DFT results

| crystal | space group | theory | remark | ΔE_f [eV/atom] |
|---|---|---|---|---|
| ZrAgCu₂LiSe₄ | P4̄2m | LAK | doubtful: it includes the strain energy of another functional's geometry | -0.9 |
| Ga₅NP₄ | I4̄ | GGA-PBEsol | - | -0.4 |
| CaYRh4Sn2 | P-6m2 | r²SCAN | - | -0.7 |
| Sn₃Ge₅Te₈ | Cm | MS1 | doubtful: it includes the strain energy of another functional's geometry | -0.1 |
| Co7Pd2Ni | P3m1 | GGA-PBEsol | - | 0.1 |
| Bi₂Ga₂Ni₄ZrHf₃ | C2 | r²SCAN | - | -0.6 |
| Sn₂FeSr₃O₉ | P3̄m1 | GGA-PBEsol | - | -2.2 |
| Ge₂TeSSe₂ | P2₁ | rev-vdW-DF2 | - | -0.2 |